{"formula": "single Co adatom on one layer of pseudomorphic Pd on Cu(100)", "xc": "RPBE", "remark": "the same calculation in r2SCAN+rVV10 missed its lab check on metal adatoms; the adatom is partly embedded, or the surface buckles under it; the added element's arrangement is assumed", "adsorption energy referenced to the isolated gas-phase atom (negative if bound) [eV]": -3.178}
{"formula": "Co atom inserted into amorphous LaAlO3", "case": "midgap Fermi level", "xc": "DD-PBE0 on r2SCAN geometries", "remark": "not checked against measurements; a learned potential made the glass", "energetically favored charge state [e]": 2}
{"formula": "rutile SnO2", "case": "pair made of an aluminum atom occupying a tin lattice site and a nitrogen atom occupying an oxygen lattice site (Al(Sn)–N(O)), charge +4, C1 symmetry, local vibrational mode: the 4th highest of 6 found about its light atoms", "xc": "r2SCAN", "remark": "its lab check passed, but had no case like this; the defect has a further local mode, which wasn't calculated", "harmonic wavenumber [cm⁻¹]": 821, "harmonic LVM frequency (defect nitrogen as ¹⁵N instead of ¹⁴N) [cm⁻¹]": 816}
{"formula": "monoclinic Al7BN8", "sg": "Cm", "case": "magnesium atom occupying a boron lattice site (Mg(B)), chemically ordered alloy", "xc": "DD-RSH-CAM", "nearest-neighbour Mg–N distance, charge state +1 [Å]": 1.99, "Mg displacement from the ideal lattice site, charge state +1 [Å]": 0.24}
{"formula": "hydroxylated (0001) surface of wurtzite ZnO with 5.6 bridging OH groups per nm²", "case": "O atom (in CHO; bonded to C, and to Zn of the surface) of reacted HCOOH (split into OH (on Zn) and CHO (on O and Zn)), coverage = 0.92/nm2", "xc": "HSE06 ΔSCF on r2SCAN+rVV10 geometries", "remark": "not checked against measurements; the slab has an unscreened polarization field; other products may be lower", "O 1s binding energy shift relative to O bonded to C in gas-phase HCOOH [eV]": -3.39}
{"formula": "wurtzite AlN", "sg": "P63mc", "case": "Ga on Al's site next to a vacancy of Al, charge -1, spin 1, about C1 symmetry, nucleus: N with 2 Al at 1.86 Å and 1 Ga at 1.92 Å, 3.53 Å from the atom with the most spin", "xc": "HSE06", "isotropic part of the nitrogen-14 hyperfine tensor [MHz]": 16.7, "dipolar hyperfine coupling T of ¹⁴N (A∥ = A_iso + 2T) [MHz]": 18.4, "C_Q(¹⁴N) [MHz]": 4.91, "asymmetry of the EFG tensor": 0.29, "net unpaired spin inside the atomic Voronoi polyhedron [electrons]": 0.805, "integrated s spin density inside the atomic PAW sphere [electrons]": 0.022}
{"formula": "a-InGaO (In:Ga = 3:1)", "case": "O atom (bonded to 2 In and 1 Ga at 1.87 to 2.11 Å), quenched structure 6, no defects", "xc": "r2SCAN with semicore states", "remark": "such values missed their lab check; a learned potential made the glass", "¹⁷O QCC (C_Q) [MHz]": 3.48}
{"formula": "amorphous phase of GeO2", "case": "one Ar atom, at one cell's bottleneck, in a ring of 11 Ge and 11 O atoms, centred 1.79 Å from the nearest atom of the undisturbed glass, closest contact Ar to O 2.65 Å", "xc": "r2SCAN+rVV10", "remark": "a learned potential made the glass", "distance covered in the barrier-crossing hop [Å]": 3.3, "largest net atomic displacement in the glass network on barrier crossing [Å]": 1.2, "E_TS − E(shallower site) for that single hop at coarser settings [eV]": 0.37, "barrier height of that single hop above the lower of its two minima, at coarser numerical settings [eV]": 1.29}
{"formula": "hexagonal BN", "case": "aluminum atom occupying a boron lattice site (Al(B)), total magnetic moment 0 μB for q = 0 and 1 μB for q = -1", "xc": "r2SCAN", "remark": "one charge is never the lowest (negative U)", "mass-weighted displacement ΔQ between charge states 0 and -1 [amu^½ Å]": 5.63, "peak atomic displacement for the 0/-1 charge-state pair [Å]": 0.66}
{"formula": "4H-SiC", "sg": "P63mc", "case": "niobium atom occupying a silicon lattice site (Nb(Si)), 4H polytype, charge 0, spin 1/2, on the quasi-cubic site of Si, about C1 symmetry, nucleus: Si with 4 C at 1.86 to 1.90 Å, 3.22 Å from the atom with the most spin", "xc": "PBEsol on HSE06 geometries", "remark": "not fully relaxed; the isotropic part lacks core polarization", "A_iso(²⁹Si) [MHz]": -36.1, "silicon-29 dipolar hyperfine coupling constant (A∥ − A_iso)/2 [MHz]": -1.37}
{"formula": "Co(0001) (clean surface)", "case": "surface Co atom (bonded to 9 Co, and to N and C of the adsorbate; 0.2 Å above the adsorbate-free surface's top heavy atom) beside the adsorbed product of the step NMe2* → MeN=CH2* + H* (earlier: NMe2 is adsorbed alone), coverage = 1.19/nm2", "xc": "RPBE ΔSCF on r2SCAN+rVV10 geometries", "remark": "its lab check passed, but had no case like this; its calibration, in a metal, may not carry over; the product may have lower forms; about the mean of a spin-split line", "Co 2p3/2 BE (vs. E_F, one-point calibration to experiment) [eV]": 778.35}
{"formula": "melt-quenched amorphous InGaZnO4 (quench rate 270 K/ps)", "case": "O atom (bonded to 1 In, 2 Ga and 1 Zn; 2.93 Å from the defect) at interstitial H (charge +1; as a hydroxyl; nearest metals Ga at 2.4 Å, Zn at 2.5 Å, Ga at 3.2 Å, Ga at 3.3 Å and In at 3.4 Å)", "xc": "HSE06 on r2SCAN geometries", "remark": "such values missed their lab check; a learned potential made the glass", "¹⁷O QCC (C_Q) [MHz]": -1.64}
{"formula": "hexagonal Ti2AlC", "sg": "P63/mmc", "case": "iron diffusion by exchange with a vacancy, on the Al sublattice, in a pair with one Al vacancy", "xc": "optB86b-vdW on r2SCAN geometries", "remark": "the same calculation in r2SCAN missed its lab check", "Q at fixed vacancy concentration [eV]": 0.69}
{"formula": "gaseous NbCl4(OiPr)", "case": "name: tetrachloro(isopropoxo)niobium", "xc": "ωB97X-D3(BJ)", "widest Cl–Nb–O angle [degrees]": 171}
{"formula": "non-crystalline HfO2 with fluorine at an areal density of 6.7 atoms/nm²", "case": "band of the Hf-F stretch of F bonded to two Hf (3 modes per cell), lateral cell size 1.2 nm²", "xc": "rev-vdW-DF2", "remark": "such values missed their lab check in r2SCAN+rVV10; one small patch, and a learned potential made the glass; less sure, as it couples to atoms that were held", "mean harmonic wavenumber weighted by IR intensity [cm⁻¹]": 457}
{"formula": "Ru(0001) covered by a quarter monolayer of hcp-hollow O in a (2×2) structure", "case": "band of the skeletal bend at C bonded to three C and Pt (mixed with the skeletal bend at CH bonded to two C and Pt; the higher in wavenumber of 2 such; one mode per cell) at the reacting site after the step Pt(MeCp)Me3 → Pt(MeCp)Me2* + Me*, lateral cell size 1.0 nm²", "xc": "rev-vdW-DF2", "remark": "such values missed their lab check in r2SCAN+rVV10; the product may have lower forms", "harmonic wavenumber [cm⁻¹]": 545}
{"formula": "(111) facet of In2O3 in the bixbyite structure, hydroxylated to 3.4 bridging OH per nm²", "case": "C atom (in C12H33HfN4; bonded to 2 H, N and C; C-N 1.49 Å, C-C 1.52 Å; one of 2 alike) of reacted Hf(NEtMe)4 (turned into C12H33HfN4 (with H from the slab, on O)), coverage = 0.56/nm2", "xc": "r2SCAN+rVV10", "remark": "other products may be lower", "bonded C–H distance [Å]": 1.09, "vertical distance above the highest heavy atom of the adsorbate-free surface [Å]": 2.2}
{"formula": "Ta at the Σ3 (111)[1-10] symmetric tilt grain boundary in bcc W", "case": "on W sites, solute coverage 2.87 atoms/nm²", "xc": "r2SCAN", "min. Ta-W interatomic distance, d_min [Å]": 2.89, "Bader-analysis charge state of the tantalum solute (negative = electrons gained) [e]": 1.00, "grain boundary expansion relative to the clean boundary, measured along the boundary normal [Å]": 0.06}
{"formula": "gaseous SbCl3(OH2)", "case": "name: aquatrichloroantimony", "xc": "binary-encounter-Bethe (BEB) theory on G0W0 levels//ωB97X-D3(BJ)", "remark": "not checked against measurements", "Maxwellian EII rate coefficient at kT_e = 2 eV [m³/s]": 3.7e-16, "Maxwellian EII rate coefficient at kT_e = 3 eV [m³/s]": 3.4e-15, "Maxwellian EII rate coefficient at kT_e = 5 eV [m³/s]": 2.4e-14, "Maxwellian EII rate coefficient at kT_e = 10 eV [m³/s]": 1.2e-13}
{"formula": "a-InGaO (In:Ga = 2:1)", "case": "In atom (with a share of the trapped electrons; neighbours O at 2.14, 2.20 and 2.38 Å; nearest metal In at 3.33 Å; 2.53 Å from the defect) at interstitial H (charge -1; as a hydroxyl; nearest metals Ga at 2.4 Å, In at 2.5 Å, In at 2.7 Å, In at 2.9 Å and In at 3.0 Å)", "xc": "r2SCAN", "remark": "not checked against measurements; a learned potential made the glass; the structure isn't a minimum in HSE06; it may ionize in a larger cell; metals trap two of the electrons, and in HSE06 such forms are almost never as stable as charge +1; without the cell's charged background, about 0.2 eV higher per unit of positive charge; with the core hole its sign may differ", "In 1s XPS binding energy shift (initial-state approximation) referenced to the mean of all In sites in the defect-free film [eV]": -0.03, "initial-state In 1s core-level shift (CLS) from the same atom's binding energy in the pristine structure [eV]": -0.60}
{"formula": "gaseous RuH2F", "case": "name: fluorodihydridoruthenium", "xc": "binary-encounter-Bethe (BEB) theory on G0W0 levels//ωB97X-D3(BJ)", "remark": "not checked against measurements; a species has a lower, rearranged form", "peak electron-impact total ionization cross section (TICS) [Å²]": 8.31, "peak position of the electron-impact ionization cross section [eV]": 83}
{"formula": "amorphous In-Ga-Zn oxide (In:Ga:Zn = 1:2:1)", "case": "Zn atom (bonded to 4 O; 1.98 Å from the defect) at an O vacancy (charge +2; the missing O was bonded to 1 In and 2 Zn; nearest metals Zn at 2.0 Å, In at 2.0 Å, Zn at 2.1 Å, Ga at 3.5 Å and In at 3.7 Å)", "xc": "r2SCAN", "remark": "such values missed their lab check; a learned potential made the glass; includes a lasting rearrangement of the glass; the sign means little, as η is near 1", "QCC C_Q for Zn-67 [MHz]": 29.0, "asymmetry η_Q of the quadrupole coupling tensor": 0.90}
{"formula": "molybdenite (MoS2)", "sg": "P63/mmc", "case": "pair made of a nitrogen atom occupying a sulfur lattice site and a titanium atom occupying a molybdenum lattice site (N(S)–Ti(Mo)), 2H polytype, at the measured lattice, charge -1, Cs symmetry, local vibrational mode: the 3rd highest of 5", "xc": "HSE06", "harmonic wavenumber [cm⁻¹]": 512}
{"formula": "polar orthorhombic (Pca2_1) ZrO2, Mg on 3.12% of cation sites, compensating O vacancies on 1.56% of O sites, uncompensated O vacancies on 1.56% of O sites", "case": "σ = 0, Zr31MgO62 SQS (one configuration), homogeneous P reversal through P4_2/nmc", "xc": "r2SCAN", "remark": "the same calculation in r2SCAN+rVV10 missed its lab check; real films switch at far lower fields", "theoretical intrinsic coercivity from the steepest slope of the polarization-reversal path, forward [MV/cm]": 8.6, "ideal coercive field from the steepest point of the switching energy profile, backward [MV/cm]": 6.8}
{"formula": "bixbyite Y2O3", "case": "copper atom occupying an yttrium lattice site (Cu(Y)), Y sublattice position coordinated by 6 O atoms, mean separation 2.28 Å, total spin magnetization 1 μB (charge state +1), 2 μB (charge state 0), metastable state of the 0 defect", "xc": "r2SCAN", "remark": "a lower electronic state was found; the host also self-traps holes; such energies were too low in their lab check", "Franck-Condon photoionization energy for hole release from charge +1 [eV]": 1.72}
{"formula": "reaction CH2NH2* → CH2NH* + H* on Al-terminated D023-ZrAl3(110)", "xc": "harmonic transition-state theory on rev-vdW-DF2", "remark": "this method missed its lab check on barriers", "log10 of the forward rate coefficient in s⁻¹ at 200 °C": 0.2, "log10 of the forward rate coefficient in s⁻¹ at 300 °C": 2.4, "log10 of the forward rate coefficient in s⁻¹ at 400 °C": 4.0, "log10(k_rev/s⁻¹) at 300 °C, per site at unit coverages": 3.4}
{"formula": "gaseous WOCl2", "case": "name: dichlorooxotungsten", "xc": "G0W0@ωB97X-D3(BJ)//ωB97X-D3(BJ)", "remark": "not checked against measurements; a ground state's spin is unsure", "negative of the energy of occupied level 7 relative to vacuum, counted from the highest, degenerate levels grouped [eV]": 12.9, "negative of the energy of occupied level 8 relative to vacuum, counted from the highest, degenerate levels grouped [eV]": 13.3, "negative of the energy of occupied level 9 relative to vacuum, counted from the highest, degenerate levels grouped [eV]": 14.0, "negative of the energy of occupied level 10 relative to vacuum, counted from the highest, degenerate levels grouped [eV]": 14.3, "negative of the energy of occupied level 11 relative to vacuum, counted from the highest, degenerate levels grouped [eV]": 14.6, "negative of the energy of occupied level 12 relative to vacuum, counted from the highest, degenerate levels grouped [eV]": 14.7}
{"formula": "(0001) face of beta-Si3N4 carrying 6.0 OH and 6.0 NH groups per square nanometer", "case": "etch step (*N)2(*NH)Si(OH) + H2O(g) + H2O(g) → (*N)2Si(OH)2···*NH2 + H2O(g) (H2O adding across the Si-N back bond (to *NH), with a second H2O as the proton's relay), periodic slab with a lateral area of 1.50 nm²", "xc": "r2SCAN+rVV10", "remark": "the surface is metastable, as it has a lower form", "Si-O distance at the transition state (a bond that the reaction forms) [Å]": 1.99, "O-H distance at the transition state (a bond that the reaction forms) [Å]": 1.08, "N-H distance at the transition state (a bond that the reaction forms) [Å]": 1.25, "transition-state O-H bond length, shorter of the two bonds broken [Å]": 1.32, "transition-state O-H bond length, longer of the two bonds broken [Å]": 1.37, "lower bound for the imaginary wavenumber at the transition state [cm⁻¹]": 1076}
{"formula": "the gas-phase protolysis YCl3 + HI → YCl2I + HCl", "xc": "PW6B95-D3(BJ)//ωB97X-D3(BJ)", "remark": "the same calculation in ωB97M-V missed its lab check on transition metals' reaction enthalpies", "molar reaction enthalpy Δ_rH at T = 298 K [kJ mol⁻¹]": 7.1}
{"formula": "GaAs:Sb (F-43m, N_Sb = 3.4×10²⁰ cm⁻³, 1.56% of As sites)", "case": "neutral dopants in a periodic supercell, undoped r2SCAN lattice parameters, without SOC", "xc": "r2SCAN", "remark": "not checked against measurements", "calculated band gap of the pristine host [eV]": 0.925, "calculated HOMO–LUMO gap of the doped supercell over the sampled k-points [eV]": 0.921}
{"formula": "TaN", "sg": "P-6m2", "case": "interstitial Br, most stable site, Br takes a site of N and pushes that atom out, Br next to 6 N and 6 Ta, host N displaced off the lattice sites", "xc": "r2SCAN", "closest Br-N contact [Å]": 2.31, "closest Br-Ta contact [Å]": 2.32, "d(Br–V_N) with the vacancy at the nearest ideal N site [Å]": 0.10}
{"formula": "solid Fe(C7H9O)(C5H5) (C7H9O has SMILES CC(O)c1cc[cH-]c1)", "case": "molecular crystal, space group I41cd, 8 formula units per primitive cell", "xc": "PBE0-D4//rev-vdW-DF2", "remark": "the same calculation in rev-vdW-DF2 missed its lab check on differences between like compounds", "sublimation energy excluding zero-point and thermal contributions [kJ mol⁻¹]": 100.8, "enthalpy of sublimation at 298 K, estimated as the static sublimation energy minus 2RT [kJ mol⁻¹]": 95.8, "ΔE_disp (D4 part of the static sublimation energy) [kJ mol⁻¹]": 88.7}